Formula	Space group	Case	Method	Result
Ti2Pt2NiCuAl2	P-4m2	Ag substituting for Ni, 1 in 4	r²SCAN	cell length a 4.335 Å; c 6.096 Å; average distance from the dopant site to its 8 nearest neighbors 2.714 Å; ΔV/V (per-atom volumes) 1.574 %
Co7Pd4Ni3	P3m1	-	r²SCAN	cell length a 2.590 Å; c 29.10 Å